r2SCAN+rVV10 run on Ca-substituted polar orthorhombic ZrO₂ with Ca on 3.12% of cation sites and 1.56% of the O sites vacant to compensate it, clamped to the polar phase's (001) plane at +1% biaxial strain, in its own lowest orientation, one quasi-random Zr31CaO63 cell finished: mean net Bader charge of Ca = 1.58 e, mean net Bader charge of Zr = 2.69 e, mean net Bader charge of O = -1.35 e